Crystal; Case; Functional; Remark; Result
amorphous In-Zn oxide (In:Zn = 1:2); "O atom (bonded to 1 In and 3 Zn; 3.31 Å from the defect) at an O vacancy with one H 2.9 Å away (charge -1; as H on metal; the missing O was bonded to 1 In and 3 Zn; the metals nearest to the vacant site are Zn at 1.5 Å, Zn at 1.6 Å, Zn at 1.9 Å, In at 2.7 Å and In at 2.9 Å)"; HSE06 on r2SCAN geometries; "such values missed their lab check; a learned potential made the glass; metals trap two of the electrons, and in HSE06 such forms are almost never as stable as charge +1"; quadrupole coupling C_Q of ¹⁷O -1.88 MHz
amorphous oxide of In and Ga in the atomic ratio 3:1; O atom (bonded to 3 In and 1 Ga at 1.90 to 2.26 Å), undefected host, quenched structure no. 8; r²SCAN; "such values missed their lab check; a learned potential made the glass"; "quadrupole coupling C_Q of ¹⁷O 2.94 MHz; field-gradient asymmetry η 0.36"
amorphous oxide of Ga and Zn in the atomic ratio 1:2; "O atom (bonded to 1 Ga and 2 Zn; 3.03 Å from the defect) at interstitial H (charge -1; as H on metal; nearest metals Zn at 1.7 Å, Ga at 1.7 Å, Zn at 2.7 Å, Zn at 3.0 Å and Zn at 3.1 Å)"; LAK on r2SCAN geometries; "such values missed their lab check; a learned potential made the glass; usually not the lowest form at this charge"; quadrupole coupling C_Q of ¹⁷O 4.58 MHz
amorphous oxide of In and Ga in the atomic ratio 1:1; "O atom (bonded to 1 In and 2 Ga; 3.93 Å from the defect) at an O vacancy holding one H (charge +1; as H on metal; the missing O was bonded to 1 In and 2 Ga; nearest metals Ga at 1.9 Å, In at 2.2 Å, Ga at 2.4 Å, Ga at 2.9 Å and Ga at 3.5 Å)"; HSE06 on r2SCAN geometries; "such values missed their lab check; a learned potential made the glass"; quadrupole coupling C_Q of ¹⁷O 5.82 MHz
amorphous indium gallium zinc oxide with an atomic ratio of In:Ga:Zn = 1:2:1; "O atom (bonded to 3 Ga; 3.79 Å from the defect) at interstitial H (charge -1; as a hydroxyl; nearest metals Zn at 2.3 Å, Zn at 2.4 Å, Ga at 2.6 Å, Zn at 2.8 Å and Ga at 3.1 Å)"; r²SCAN; "such values missed their lab check; a learned potential made the glass; metals trap two of the electrons, and in HSE06 such forms are almost never as stable as charge +1"; "quadrupole coupling C_Q of ¹⁷O 4.41 MHz; field-gradient asymmetry η 0.14"
amorphous indium gallium zinc oxide with an atomic ratio of In:Ga:Zn = 3:2:1; O atom (bonded to 2 In and 2 Ga at 1.90 to 2.43 Å), undefected host, quenched structure no. 4; HSE06 on r2SCAN geometries; "such values missed their lab check; a learned potential made the glass"; quadrupole coupling C_Q of ¹⁷O 3.82 MHz
amorphous oxide of In and Ga in the atomic ratio 1:5; O atom (bonded to 1 In and 2 Ga at 1.84 to 2.33 Å), undefected host, quenched structure no. 3; HSE06 on r2SCAN geometries; "such values missed their lab check; a learned potential made the glass"; quadrupole coupling C_Q of ¹⁷O 5.58 MHz
amorphous oxide of In and Zn in the atomic ratio 2:1; "O atom (bonded to 3 In and 1 Zn; 3.30 Å from the defect) at an O vacancy holding one H (charge -1; as H on metal; the missing O was bonded to 3 In; nearest metals In at 1.8 Å, In at 2.1 Å, In at 2.7 Å, In at 3.5 Å and In at 3.6 Å)"; r²SCAN; "such values missed their lab check; a learned potential made the glass; it may ionize in a larger cell; metals trap two of the electrons, and in HSE06 such forms are almost never as stable as charge +1"; "quadrupole coupling C_Q of ¹⁷O 1.84 MHz; field-gradient asymmetry η 0.87"